Simulation summary

- zinc-blende SiGe in F4̄3m, cubic, copper on the silicon site, an ordered alloy, charge 0, spin 1/2, about Cs symmetry, nucleus: Ge with 1 Cu at 2.39 Å and 3 Si at 2.39 to 2.40 Å, with the most spin: PBEsol on HSE06 geometries (remark: not the lowest state that a search found; not HSE06's ground state; probably depends on the cell's size; a mean over unlike nuclei or directions; sensitive to the k-mesh; rough, as it's sensitive to the k-mesh; the isotropic part lacks core polarization) isotropic ⁷³Ge hyperfine constant -43.6 MHz, anisotropic ⁷³Ge hyperfine coupling constant b (A∥ = a + 2b) -8.23 MHz